DFT results

| crystal | symmetry | method | remark | mixing enthalpy with respect to Cmc21 Cu₂TiSeTe₂ and Cmc21 Cu₂SiSeTe₂ [meV/atom] |
|---|---|---|---|---|
| Cu4TiSiSe2Te4 | Cm | DFT-LDA | doubtful: it includes the strain energy of another functional's geometry | 75.65 |